According to WC, YCoF6 in R-3 (remark: doubtful: it includes the strain energy of another functional's geometry) has a formation energy of -2.86 eV atom⁻¹.
At the MACE-MPA-0 (machine-learned potential) level, Ti2Si3C5 in I-4m2 shows a formation energy of -0.15 eV atom⁻¹.
According to DFT-PBEsol, Lu2Zr2S7 in Fd-3m has a formation energy of -1.56 eV atom⁻¹.
At the DFT-r2SCAN level, Cd2Sn2PSb3 in C2 shows a formation energy of -0.09 eV atom⁻¹.
At the DFT-PBEsol level, Li2HgSiSe4 in Ama2 shows a formation energy of -0.71 eV atom⁻¹.
According to DFT-r2SCAN, Cu3AsS4 in Pc has a formation energy of -0.24 eV atom⁻¹. Measurements on Cu3AsS4 (enargite, Pmn21) find a formation enthalpy of -179 kJ/mol (298.15 K).
According to DFT-HSE06, KHCl2 in P21/m (remark: doubtful: it includes the strain energy of another functional's geometry) has a formation energy of -1.29 eV atom⁻¹.
At the MACE-MPA-0 (machine-learned potential) level, Sc4IrCoAu2 in R-3m shows a formation energy of -0.69 eV atom⁻¹.